1. NaC (sodium carbide) in Immm, #71, (010) slab, 16.2 Å thin film: HSE CBM depth below vacuum 1.66 eV
2. TaMoCN in P3m1, #156: TPSS electronic DOS in a window of about ±0.4 eV centered on the Fermi energy 0.317 states/eV per atom
3. TaNb4Se2S2 in C2/m, #12, neutral Se vacancy, 27-atom cell, μ_i = μ_i(pure element): GGA-PBEsol energy of formation 3.46 eV
4. BaAu8Cu4 in C2/m, #12, neutral Au-on-Cu antisite defect, 26-atom supercell: r²SCAN mean radial displacement of the defect's first coordination shell (positive outward) 0.078 angstrom, maximum host-atom displacement 0.107 angstrom
5. FeAl6Si2 in P-62m, #189: HSE electronic DOS in a window of about ±0.2 eV centered on the Fermi energy 0.236 states/eV per atom
6. Al2B5N7 in C2, Pb substituting for Al, 1 in 6: GGA-PBEsol ΔE_sub 9.66 eV
7. V5CoPt4 (110) in P4/mmm, #123, 5.6 Å thin film: r²SCAN electron work function 4.74 eV
8. Cs3Cd3SCl5Br3 in Cm, #8, dopant pair: middle: HSE calculated max. energy gap near E_F 1.706 eV, calculated E_LUMO − E_HOMO 1.706 eV, cell spin magnetic moment 2 μ_B, largest local spin magnetic moment μ_spin 0.713 μ_B, E(pair) − E(isolated defects) -0.010 eV